Calculated properties

r2SCAN predicts that a S-for-Te substitution (S_Te) in Hf₅Te₄ in I4/m, No. 87 (substitution level 1/12) has a density of states within about 0.4 eV of the Fermi energy of 0.541 states/eV per atom. mBEEF predicts that a neutral Pd-on-Ti antisite defect (Pd_Ti) (site 1 of 2) in Pd₁₂Ti₃Y in P4/mmm, No. 123 (32-atom supercell) has a density of states within about 0.4 eV of the Fermi energy of 0.589 states/eV per atom. PBEsol predicts that Sn₃Ge₃Si₈ in R3m, No. 160 has a density of states within about 0.4 eV of the Fermi energy of 0.076 states/eV per atom. r2SCAN predicts that a Tl-for-Ga substitution (Tl_Ga) (next to 2 Ga, 6 Zn and 4 Zr) in Ga₃Zn₃Zr₂ in Pmmm, No. 47 (substitution level 1/12) has a density of states within about 0.4 eV of the Fermi energy of 0.246 states/eV per atom. r2SCAN gives Ga₁₁ZnTi₄ in P4mm, No. 99 a density of states within about 0.4 eV of the Fermi energy of 0.287 states/eV per atom. PBEsol predicts that a Hf-for-Ta substitution (Hf_Ta) (site 2 of 4) in TiWTa₄C₆ in P3m1, No. 156 (substitution level 1/16) has a density of states within about 0.4 eV of the Fermi energy of 0.312 states/eV per atom. HSE06 predicts that a neutral Ag-site vacancy (V_Ag) in AgAu₃ in P6₃/mmc, No. 194 (24-atom supercell) (remark: doubtful) has a density of states within about 0.4 eV of the Fermi energy of 0.196 states/eV per atom. HSE06 predicts that a neutral Si-on-Pt antisite defect (Si_Pt) (5-fold site) in Pt₃VLa₂Si₄ in P4̄m2, No. 115 (30-atom supercell) has a density of states within about 0.4 eV of the Fermi energy of 0.311 states/eV per atom, a spin polarization near the Fermi level of 5.00 %, a M_tot per cell of 7.555 μB and a maximum spin magnetic moment on a single atom of 2.329 μB.